We ran DFT (r2SCAN) on substitutional silicon on the carbon site in HfC (Fm-3m, cubic) (chemical potentials bounded by the elemental phases or spontaneous vacancy formation, competing compounds not considered) (remark: not checked against measurements) and found that its defect formation energy of dissolved Si, Hf-rich chemical potentials, bulk Si reference is 1.97 eV and its defect formation energy of dissolved Si, C-rich chemical potentials, bulk Si reference is 3.41 eV. We ran PBEsol on r2SCAN geometries on substitutional magnesium on the vanadium site in V2N (P-31m, trigonal) (remark: not checked against measurements) and found that its dissolution energy of Mg with elemental bulk Mg and V as reference states is 1.78 eV. We ran RPBE on r2SCAN geometries on substitutional iron on the tantalum site in Ta4N5 (I4/m, tetragonal) (chemical potentials bounded by the elemental phases or spontaneous vacancy formation, competing compounds not considered) (remark: not checked against measurements) and found that its defect formation energy of dissolved Fe, Ta-rich chemical potentials, bulk Fe reference is 2.51 eV and its defect formation energy of dissolved Fe, N-rich chemical potentials, bulk Fe reference is 0.74 eV. When substitutional gold on the aluminum site in Ni2Al3 (P-3m1, trigonal) (most stable of the symmetry-inequivalent sites) is calculated with DFT (r2SCAN) (remark: not checked against measurements), the dissolution energy of Au with elemental bulk Au and Al as reference states is 1.19 eV. When substitutional tungsten on the iridium site in IrSi (Pnma, orthorhombic) (chemical potentials bounded by the elemental phases or spontaneous vacancy formation, competing compounds not considered) is calculated with DFT (r2SCAN) (remark: not checked against measurements), the defect formation energy of dissolved W, Ir-rich chemical potentials, bulk W reference is 1.85 eV and the defect formation energy of dissolved W, Si-rich chemical potentials, bulk W reference is 0.39 eV. When N trapped at a vacancy of Nb in NbAl3 (I4/mmm) (N next to 5 Al, including the vacancy's formation, N taken from N2 gas, removed Nb referred to the pure element) is calculated with r2SCAN+rVV10 on rescaled r2SCAN geometries (remark: not checked against measurements), the solution energy without ZPE correction is 2.08 eV and the dissolution energy with r2SCAN zero-point correction is 2.08 eV. We ran DFT (r2SCAN) on an iridium interstitial in V2AlC (P63/mmc, hexagonal) (remark: not checked against measurements) and found that its solution energy of Ir relative to bulk Ir is 2.32 eV. When Br trapped at a vacancy of Al in Al3Sc (Pm-3m) (Br next to 4 Sc and 8 Al, including the vacancy's formation, Br taken from Br2 gas, removed Al referred to the pure element) is calculated with RPBE on rescaled r2SCAN geometries (remark: not checked against measurements), the solution energy without ZPE correction is 2.13 eV and the dissolution energy with r2SCAN zero-point correction is 2.14 eV. We ran DFT (r2SCAN) on a carbon interstitial in Ag (Fm-3m, cubic) (most favorable C site, 6-fold coordinated by Ag, μ_C = μ(diamond)) (remark: this method missed its lab check on heats of solution) and found that its solution energy without ZPE correction is 4.12 eV. When substitutional silicon on the carbon site in Mo2C (Pbcn, orthorhombic) is calculated with optB86b-vdW on r2SCAN geometries (remark: not checked against measurements), the solution energy of Si relative to bulk Si and diamond is 3.22 eV. We ran r2SCAN+rVV10 on r2SCAN geometries on an Ir atom inserted into amorphous Sc2O3 (charge state 0, averaged over the lowest-energy site in each cell) (remark: not checked against measurements; a learned potential made the glass) and found that its solution energy relative to bulk Ir is 3.49 eV and its solution energy relative to a free Ir atom is -4.08 eV. When an extra Ni atom in amorphous GeO2 (charge -1, Fermi level at mid-gap, mean over cells' lowest sites) is calculated with r2SCAN+rVV10 on r2SCAN geometries (remark: not checked against measurements; a learned potential made the glass; charge or spin leaves the guest in some cells), the solution energy relative to bulk Ni is 2.94 eV and the solution energy relative to a free Ni atom is -1.91 eV. When C bound to the Ti vacancy in RuTi (Pm-3m, cubic) (C adjacent to 4 Ru and 1 Ti, including the cost of creating the vacancy, CH4 as C source with H2 as by-product, elemental reservoir for the removed Ti) is calculated with DFT (r2SCAN) (remark: not checked against measurements), the solution energy without ZPE correction is 6.28 eV and the dissolution energy including zero-point vibrational energy is 5.68 eV. When an Rh atom inserted into amorphous As2Se3 (q = +1, midgap Fermi level, mean over the most stable site in each supercell) is calculated with DD-PBE0 on r2SCAN geometries (remark: not checked against measurements; a learned potential made the glass; the guest binds to a flaw of the glass in some cells), the solution energy relative to a free Rh atom is -5.55 eV. When substitutional calcium on the titanium site in TiB2 (P6/mmm, hexagonal) is calculated with DFT (r2SCAN) (remark: not checked against measurements; may not be converged with the cell's size), the dissolution energy of Ca with elemental bulk Ca and Ti as reference states is 4.08 eV. When an Au atom inserted into amorphous SiO2 (q = +2, midgap Fermi level, mean over the most stable site in each supercell) is calculated with r2SCAN+rVV10 on r2SCAN geometries (remark: not checked against measurements; a learned potential made the glass), the solution energy relative to bulk Au is 6.80 eV and the solution energy relative to a free Au atom is 2.98 eV. When an extra Au atom in organosilicate glass (SiCOH) whose bridges are one-quarter CH2 (q = +3, midgap Fermi level, mean over the most stable site in each supercell) is calculated with PBEsol on r2SCAN geometries (remark: not checked against measurements; the glass is a bond-switching model), the solution energy relative to bulk Au is 9.54 eV and the solution energy relative to a free Au atom is 5.80 eV. We ran PBEsol on rescaled r2SCAN geometries on a carbon interstitial in NiSi2 (Fm-3m, cubic) (most favorable position, C surrounded by 3 Si and 1 Ni atoms, supplied by CH4 decomposition with H2 evolution) (remark: not checked against measurements) and found that its solution energy without ZPE correction is 4.69 eV and its dissolution energy with r2SCAN zero-point correction is 4.16 eV. We ran RPBE on r2SCAN geometries on an extra Li atom in amorphous Hf41Si11N48 (relaxed from the largest voids, mean over sites) (remark: not checked against measurements; a learned potential made the glass) and found that its solution energy relative to bulk Li is -0.30 eV. We ran DD-PBE0 on r2SCAN geometries on an extra Ti atom in silicon-rich hydrogenated amorphous silicon nitride (SiN:H) with 13% H (charge +1, Fermi level at mid-gap, mean over cells' lowest sites) (remark: not checked against measurements; the glass is a bond-switching model) and found that its solution energy relative to a free Ti atom is -3.80 eV. We ran PBEsol on r2SCAN geometries on substitutional cobalt on the molybdenum site in Mo3Si (Pm-3n, cubic) (remark: not checked against measurements) and found that its dissolution energy of Co with elemental bulk Co and Mo as reference states is 1.11 eV. When one HF molecule in silicon-rich hydrogenated amorphous silicon nitride (SiN:H) with 13% H (modelled as Si52N56H16) (at one cell's lowest site, centred 2.32 Å from the nearest atom of the undisturbed glass, closest contact H to N 1.67 Å) is calculated with PBE0-D3(BJ) on r2SCAN+rVV10 geometries (remark: not checked against measurements; the glass is a bond-switching model; for the intact gas, which may also react with the glass), the solution energy E_sol (gas-phase reference, negative = bound) is -0.65 eV. When one triplet O2 molecule in amorphous MgAl2O4 (at one cell's lowest site, centred 2.22 Å from the nearest atom of the undisturbed glass, closest contact O to O 2.44 Å) is calculated with rev-vdW-DF2 on r2SCAN+rVV10 geometries (remark: not checked against measurements; a learned potential made the glass; the search can miss sites where the gas takes an electron or reacts), the solution energy E_sol (gas-phase reference, negative = bound) is 1.44 eV. When an Ge atom inserted into amorphous W39Si23N38 (relaxation started from the biggest holes in the network, averaged over sites) is calculated with PBEsol on r2SCAN geometries (remark: not checked against measurements; a learned potential made the glass; the glass settled further at some sites), the solution energy relative to bulk Ge is 0.52 eV.